According to r2SCAN meta-GGA, the F_Cu + N_i defect complex in cubic Cu in No. 225 (108-site supercell) (remark: not checked against measurements; only an order of magnitude, with no vibrational entropy) has a base-10 logarithm of the mass-action constant for pair formation at 100 °C (dilute solution, concentrations per host atom) of 4.5 and a base-10 logarithm of the mass-action constant for pair formation at 400 °C (dilute solution, concentrations per host atom) of 2.7.
At the RPBE on rescaled r²SCAN geometries level, the Ru-F pair (Ru on Al's site and F off-centre on a vacant Al site) in Al in Fm-3m (108-site supercell) (remark: not checked against measurements; takes r2SCAN's k-mesh correction, which is too large for this functional; may include binding to the vacancy beside F; may not be converged with the k-mesh; only an order of magnitude, with no vibrational entropy) shows a base-10 logarithm of the mass-action constant for pair formation at 100 °C (dilute solution, concentrations per host atom) of 3.2 and a base-10 logarithm of the mass-action constant for pair formation at 400 °C (dilute solution, concentrations per host atom) of 2.3.